Calculated properties

Q: What does r2SCAN give for NaIn<sub>4</sub>Se<sub>5</sub> [I4/m, No. 87]?
A: The bulk modulus B is 55 GPa.

Task: estimate the r2SCAN result for NH<sub>4</sub>In<sub>4</sub>I<sub>5</sub> [P-4, No. 81].
Answer: bulk modulus B 12 GPa

Task: estimate the r2SCAN result for Cu<sub>3</sub>Ge [P6<sub>3</sub>/mmc, No. 194].
Answer: bulk modulus B 145 GPa

Q: What does r²SCAN+U give for CuNiMn<sub>2</sub>O<sub>6</sub> [P1, No. 1]?
A: The bulk modulus B is 199 GPa.

Task: estimate the r2SCAN result for Ru3IrSb9Te3 [R3].
Answer: bulk modulus B 100 GPa

Task: estimate the r2SCAN result for Cs<sub>2</sub>GeO<sub>3</sub> [C2/m, No. 12].
Answer: bulk modulus B 31 GPa

Q: What does r2SCAN give for HfTaCo [P4/mbm, No. 127]?
A: The bulk modulus B is 184 GPa.

Task: estimate the r²SCAN+rVV10 result for KCu<sub>3</sub>Se<sub>2</sub> [P-3m1, No. 164].
Answer: bulk modulus B 23 GPa

Task: estimate the r²SCAN+D4 result for Pt3Te2 [C2/m].
Answer: bulk modulus B 56 GPa

Q: What does r2SCAN give for RhCuAl3 [P3m1]?
A: The bulk modulus B is 135 GPa.

Task: estimate the r2SCAN result for CoTiSe [R3m, No. 160].
Answer: bulk modulus B 97 GPa

Q: What does r²SCAN+U give for Pb<sub>3</sub>Cu<sub>2</sub>O<sub>4</sub> [Im-3m, No. 229]?
A: The bulk modulus B is 32 GPa.

Task: estimate the r2SCAN result for CdInPS [P3m1, No. 156].
Answer: bulk modulus B 64 GPa

Q: What does r2SCAN give for ErCoGe [P-62m, No. 189]?
A: The bulk modulus B is 103 GPa.

Task: estimate the r²SCAN+rVV10 result for Li<sub>2</sub>ThP<sub>2</sub> [P-3m1, No. 164].
Answer: bulk modulus B 63 GPa

Task: estimate the r2SCAN result for Cu4Te5Se [Pmmn].
Answer: bulk modulus B 58 GPa